Computed values

1. HNiPr2 adsorbed on α-cristobalite SiO2(101) with 4.9 × 10¹⁴ single silanols per cm², coverage 0.61 × 10¹⁴ cm⁻², molecular state: ωB97M-V//r²SCAN+rVV10 (remark: the same calculation in r2SCAN+rVV10 missed its lab check) binding energy to the surface (negative if bound) -0.98 eV
2. HCOOH on Si(111) terminated by one H atom per surface Si atom, coverage 0.87 × 10¹⁴ cm⁻², molecular state: r²SCAN+rVV10 (remark: not checked against measurements) binding energy to the surface (negative if bound) -0.19 eV